Simulation summary

Crystal; Symmetry; System; Method; Volume [Å³/atom]
AuSi6F5; Cmcm; -; rev-vdW-DF2; 22.2
rhombohedral SnCdO3; -; uniaxial strain ε = +1% along [11-20]; PBEsol; 13.0
SnCl2F; I4/mmm; -; PBEsol; 29.2
CuPd2Zr; I4/mmm; -; r2SCAN; 15.5